Computed values

formula & symmetry & functional & theoretical energy band gap [eV] \\
\hline
NaGaPH & Cmc2$_1$, #36 & hybrid DFT (HSE06) & 2.80 \\